Computed values

- tetragonal TaFePtPd [No. 119]: PET-OMat-S (machine-learned potential) elastic constant C44 123.7 GPa, Poisson's ratio (Hill average) 0.255, longitudinal speed of sound in a polycrystal 4.083 km/s, transverse speed of sound in a polycrystal 2.343 km/s, elastic Debye temperature 314.6 K
- tetragonal La5Ag [No. 123]: PET-OMat-S (machine-learned potential) elastic constant C44 21.89 GPa, Poisson's ratio (Hill average) 0.260, longitudinal speed of sound in a polycrystal 2.671 km/s, transverse speed of sound in a polycrystal 1.522 km/s, elastic Debye temperature 155.7 K
- Ag2CdSnTe4 [I-42m]: PET-OMAD-S+D3(BJ) (machine-learned potential) elastic constant C44 17.52 GPa, Poisson's ratio (Hill average) 0.384, longitudinal speed of sound in a polycrystal 3.232 km/s, transverse speed of sound in a polycrystal 1.404 km/s, elastic Debye temperature 149.2 K
- trigonal Cd3ZnS2Te2 [No. 156]: PET-MAD-S 1.6 (machine-learned potential) elastic constant C44 12.76 GPa, Poisson's ratio (Hill average) 0.347, longitudinal speed of sound in a polycrystal 3.688 km/s, transverse speed of sound in a polycrystal 1.784 km/s, elastic Debye temperature 195.6 K